Ag2CaLi2P2 (space group No. 166); PBEsol; C33 93.16 GPa; C44 28.04 GPa; ν (Hill average) 0.258; v_L (polycrystal) 4.852 km s⁻¹; S-wave velocity of the polycrystalline material 2.772 km s⁻¹; Debye temperature Θ_D from the average sound velocity 357.8 K
CuAg8 (space group No. 162); PBEsol; C33 196.3 GPa; C44 29.59 GPa; ν (Hill average) 0.377; v_L (polycrystal) 3.959 km s⁻¹; S-wave velocity of the polycrystalline material 1.759 km s⁻¹; Debye temperature Θ_D from the average sound velocity 233.9 K
InZr4SiC2 (space group No. 187); PBEsol; C33 255.5 GPa; C44 97.08 GPa; ν (Hill average) 0.231; v_L (polycrystal) 6.397 km s⁻¹; S-wave velocity of the polycrystalline material 3.784 km s⁻¹; Debye temperature Θ_D from the average sound velocity 486.9 K
InSrP (space group No. 129); PBEsol; C33 92.63 GPa; C44 17.67 GPa; ν (Hill average) 0.242; v_L (polycrystal) 3.961 km s⁻¹; S-wave velocity of the polycrystalline material 2.311 km s⁻¹; Debye temperature Θ_D from the average sound velocity 251.6 K
Ni2RhTe6 (space group No. 162); PBEsol; C33 72.43 GPa; C44 24.42 GPa; ν (Hill average) 0.303; v_L (polycrystal) 3.543 km s⁻¹; S-wave velocity of the polycrystalline material 1.883 km s⁻¹; Debye temperature Θ_D from the average sound velocity 222.3 K
ordered HgSe0.125Te0.875 (space group No. 111); N12; C33 48.65 GPa; C44 20.61 GPa; ν (Hill average) 0.335
Zn4Ni2Y (space group No. 136); PBEsol; C33 182.4 GPa; C44 45.32 GPa; ν (Hill average) 0.357; v_L (polycrystal) 4.734 km s⁻¹; S-wave velocity of the polycrystalline material 2.230 km s⁻¹; Debye temperature Θ_D from the average sound velocity 305.5 K
HfTe4 (space group No. 124); PBEsol; C33 54.79 GPa; C44 17.61 GPa; ν (Hill average) 0.176; v_L (polycrystal) 2.868 km s⁻¹; S-wave velocity of the polycrystalline material 1.798 km s⁻¹; Debye temperature Θ_D from the average sound velocity 189.8 K
GaRhSr2 (space group No. 160); PBEsol; C33 28.14 GPa; C44 4.82 GPa; ν (Hill average) 0.360; v_L (polycrystal) 2.913 km s⁻¹; S-wave velocity of the polycrystalline material 1.363 km s⁻¹; Debye temperature Θ_D from the average sound velocity 144.3 K
AuIrY2C (space group No. 123); HSE06; C33 479.7 GPa; C44 41.06 GPa; ν (Hill average) 0.283
AuVNb2 (space group No. 123); PBEsol; C33 217.9 GPa; C44 35.40 GPa; ν (Hill average) 0.403
GaIn2Sr4 (space group No. 166); PBEsol; C33 45.82 GPa; C44 13.73 GPa; ν (Hill average) 0.262; v_L (polycrystal) 3.177 km s⁻¹; S-wave velocity of the polycrystalline material 1.805 km s⁻¹; Debye temperature Θ_D from the average sound velocity 182.0 K
Bi4PdRh (space group No. 123); r2SCAN; C33 131.3 GPa; C44 17.06 GPa; ν (Hill average) 0.374; v_L (polycrystal) 3.235 km s⁻¹; S-wave velocity of the polycrystalline material 1.453 km s⁻¹; Debye temperature Θ_D from the average sound velocity 165.5 K
Nb2TiSi2 (space group No. 127); PBEsol; C33 323.1 GPa; C44 150.2 GPa; ν (Hill average) 0.222; v_L (polycrystal) 7.657 km s⁻¹; S-wave velocity of the polycrystalline material 4.578 km s⁻¹; Debye temperature Θ_D from the average sound velocity 607.9 K
Ti2ZrHfAs2 (space group No. 107); PBEsol; C33 286.7 GPa; C44 74.28 GPa; ν (Hill average) 0.278; v_L (polycrystal) 5.538 km s⁻¹; S-wave velocity of the polycrystalline material 3.071 km s⁻¹; Debye temperature Θ_D from the average sound velocity 396.0 K
TiTaSb (space group I4/mmm); PBEsol; C33 285.6 GPa; C44 31.07 GPa; ν (Hill average) 0.378
Rh4Cu (space group I4/m); PBEsol; C33 390.4 GPa; C44 167.0 GPa; ν (Hill average) 0.288; v_L (polycrystal) 6.072 km s⁻¹; S-wave velocity of the polycrystalline material 3.313 km s⁻¹; Debye temperature Θ_D from the average sound velocity 466.1 K
TiMo5Al2 (space group P-4m2); PBEsol; C33 399.1 GPa; C44 97.42 GPa; ν (Hill average) 0.275
NaBaNb2O6 (space group P4/mmm); HSE06; C33 393.0 GPa; C44 91.00 GPa; ν (Hill average) 0.263
WNb4Si3 (space group No. 140); PBEsol; C33 399.8 GPa; C44 95.63 GPa; ν (Hill average) 0.270; v_L (polycrystal) 6.654 km s⁻¹; S-wave velocity of the polycrystalline material 3.736 km s⁻¹; Debye temperature Θ_D from the average sound velocity 497.6 K
Ag2CaBaAs2 (space group No. 164); PBEsol; C33 63.95 GPa; C44 31.38 GPa; ν (Hill average) 0.253
SnTi4N2O (space group No. 187); PBEsol; C33 338.6 GPa; C44 101.5 GPa; ν (Hill average) 0.270; v_L (polycrystal) 7.289 km s⁻¹; S-wave velocity of the polycrystalline material 4.094 km s⁻¹; Debye temperature Θ_D from the average sound velocity 596.3 K
CaRuNiSi2 (space group I-4m2); PBEsol; C33 196.0 GPa; C44 81.53 GPa; ν (Hill average) 0.242; v_L (polycrystal) 6.554 km s⁻¹; S-wave velocity of the polycrystalline material 3.824 km s⁻¹; Debye temperature Θ_D from the average sound velocity 505.1 K
Ru3Mo (space group No. 194); PBEsol; C33 630.1 GPa; C44 184.2 GPa; ν (Hill average) 0.267; v_L (polycrystal) 6.885 km s⁻¹; S-wave velocity of the polycrystalline material 3.884 km s⁻¹; Debye temperature Θ_D from the average sound velocity 536.5 K
Hf3Zr3AuSb2 (space group P-62m); PBEsol; C33 173.3 GPa; C44 80.57 GPa; ν (Hill average) 0.284; v_L (polycrystal) 4.506 km s⁻¹; S-wave velocity of the polycrystalline material 2.475 km s⁻¹; Debye temperature Θ_D from the average sound velocity 296.5 K
SnZnCs2Se4 (space group No. 121); PBEsol; C33 78.02 GPa; C44 9.43 GPa; highest zone-center phonon frequency of the computed cell 242.8 cm⁻¹; ν (Hill average) 0.274; v_L (polycrystal) 2.699 km s⁻¹; S-wave velocity of the polycrystalline material 1.506 km s⁻¹
AlB3P2As2 (space group P3m1); PBEsol; C33 290.9 GPa; C44 57.78 GPa; ν (Hill average) 0.256; Vickers hardness (empirical model) 10.07 GPa; v_L (polycrystal) 7.213 km s⁻¹; S-wave velocity of the polycrystalline material 4.134 km s⁻¹
InZrTe (space group No. 139); PBEsol; C33 158.6 GPa; C44 50.48 GPa; ν (Hill average) 0.260; v_L (polycrystal) 4.493 km s⁻¹; S-wave velocity of the polycrystalline material 2.558 km s⁻¹; Debye temperature Θ_D from the average sound velocity 296.6 K
Ti3RhZn2 (space group P4mm); PBEsol; C33 162.9 GPa; C44 109.0 GPa; ν (Hill average) 0.327
Al3PdCa3Ge2 (space group No. 189); HSE06; C33 127.7 GPa; C44 67.90 GPa; ν (Hill average) 0.212; v_L (polycrystal) 5.765 km s⁻¹; S-wave velocity of the polycrystalline material 3.483 km s⁻¹; Debye temperature Θ_D from the average sound velocity 419.0 K
Al3CuNb2 (space group No. 194); PBEsol; C33 320.5 GPa; C44 108.8 GPa; ν (Hill average) 0.213
Ni3V (space group No. 194); PBEsol; C33 439.6 GPa; C44 75.95 GPa; ν (Hill average) 0.307; v_L (polycrystal) 6.633 km s⁻¹; S-wave velocity of the polycrystalline material 3.498 km s⁻¹; Debye temperature Θ_D from the average sound velocity 527.1 K